Computed values

r²SCAN gives GdRuGe in Pnma a d ln M/d ln V of 0.08 and a bulk modulus B of 126 GPa.
r²SCAN gives CeRu2Si2 in I4/mmm a d ln M/d ln V of 0.95 and a bulk modulus B of 135 GPa.
r²SCAN predicts that Ta2FeCoRh2Zn2 in P-4m2 has a d ln M/d ln V of 4.06 and a bulk modulus B of 193 GPa.
r²SCAN gives CaFe3Si2 in P63/mmc a d ln M/d ln V of 0.81 and a bulk modulus B of 90.9 GPa.
r²SCAN+rVV10 gives LaCoB in P4/nmm a d ln M/d ln V of -3.14 and a bulk modulus B of 59.0 GPa.
r²SCAN+U+rVV10 predicts that C3H3MnNaO6 in P213 has a d ln M/d ln V of 0.01 and a bulk modulus B of 15.9 GPa.
r²SCAN gives ScZrAg4 in P4/mmm a d ln M/d ln V of 0.68 and a bulk modulus B of 109 GPa.
r²SCAN gives YScMg in Cmcm a d ln M/d ln V of 0.11 and a bulk modulus B of 47.0 GPa.